- trigonal InNiY (space group P31m, No. 157), Sc incorporated on the Y sublattice, 1-in-9 replacement: PBEsol substitution energy 0.19 eV
- tetragonal GaGe4Rh3Y2 (space group P-4m2, No. 115), In incorporated on the Ga sublattice, 1-in-4 replacement: r²SCAN lattice constant a 4.169 Å, lattice constant c 10.36 Å, mean distance from the doped site to its 4 nearest neighbours 2.686 Å, change in volume per atom 0.981 %
- trigonal Cl6CoLiRb2 (space group P-3m1, No. 164), neutral H interstitial defect, supercell of 30 atoms: r²SCAN net spin moment of the cell 11 μB, largest spin moment on one atom 2.885 μB
- orthorhombic Br3ClCs2Hg (space group Immm, No. 71), (100) facet, 13.6-Å-thick slab: r²SCAN electron affinity 4.12 eV
- tetragonal ordered Y4Ge2.5Sn0.5 (space group I-4, No. 82), Al incorporated on the Ge sublattice (site 1 of 2), doped with 20% aluminum: r²SCAN density of states within about 0.4 eV of the Fermi level 0.460 states/eV per atom
- monoclinic PPd3Pt (space group C2/m, No. 12), (110) facet, 10.6-Å-thick slab: r²SCAN mean distance to the nearest neighbour 2.305 Å, distance between the film's outermost nuclei 9.676 Å, shortest distance between two atoms 2.216 Å
- rhombohedral AlO6ScY2 (space group R-3, No. 148), Ti incorporated on the Sc sublattice, 1-in-4 replacement: r²SCAN net spin moment of the cell 1 μB, largest spin moment on one atom 0.807 μB
- trigonal Ga2MgO6Sn (space group P-3m1, No. 164), neutral Ga-on-Mg antisite defect, supercell of 40 atoms: r²SCAN (remark: doubtful) calculated widest gap near the Fermi level 1.929 eV